Calculated properties

LAK on r2SCAN geometries run on amorphous InGaZnO4 of low density (5.24 g/cm³), In atom (bonded to 6 O; 3.42 Å from the defect) at an O vacancy holding two H (charge +2; as one H on metal and a hydroxyl; the missing O was bonded to 2 Ga and 1 Zn; nearest metals Ga at 1.9 Å, Ga at 1.9 Å, Zn at 2.6 Å, In at 3.6 Å and Ga at 3.8 Å) (remark: such values missed their lab check, which had only other elements; a learned potential made the glass) finished: ¹¹⁵In quadrupolar coupling constant C_Q = -342 MHz